r2SCAN+U run on PuSrLi₂Cl₈ (space group P1̄) finished: magnitude of the Sr quadrupole coupling constant = 41.9 MHz, highest Sr NQR frequency = 6.41 MHz
DFT-r2SCAN run on Ba3Ag9In2 (space group Immm) finished: CIE 1976 lightness = 84, a* (CIELAB colour) = 0.00, CIELAB b* = 0.00, chroma in the CIE L*a*b* colour space = 0.00
DFT-r2SCAN run on NiYLa₂ (space group Cmcm) finished: plasma energy = 2.57 eV, root-mean-square Fermi velocity = 2.89 ×10⁵ m/s, ρλ = 22.8 ×10⁻¹⁶ Ω m², minimum unscreened plasma frequency = 1.71 eV, Drude plasma energy (maximum over directions) = 3.08 eV, ρ × λ (best axis) = 16.1 ×10⁻¹⁶ Ω m²
r2SCAN+rVV10 shifted to the HSE06 gap run on Ca2HgAs2 (space group Cmc21) finished: refractive index n along [100] at λ = 589 nm = 4.08, b-axis refractive index at 589 nm = 4.00, n_c(589 nm) = 3.76
r2SCAN+U+rVV10 run on titanium(I) fluoride (space group R3̄m) finished: average volume per atom = 13.4 Å^3/atom
r2SCAN+rVV10 run on Rb3Sc2InS6 (space group C2/m) finished: electron effective mass m* = 0.88 m0
DFT-r2SCAN run on Mn₃SiC (space group Cmcm) (remark: metallic, and in good metals electrons carry most of the heat) finished: bulk-to-shear modulus ratio = 2.05, longitudinal sound velocity = 7.03 km s⁻¹, transverse elastic wave velocity v_t = 3.82 km s⁻¹, Debye sound velocity v_D = 4.26 km s⁻¹, Θ_D = 572 K, amorphous limit of the lattice thermal conductivity = 1.7 W m-1 K-1
DFT-r2SCAN run on CoW₃B₄ (space group Pmm2) finished: CIE 1976 lightness = 78, a* (CIELAB colour) = -1, CIELAB b* = 4, chroma in the CIE L*a*b* colour space = 4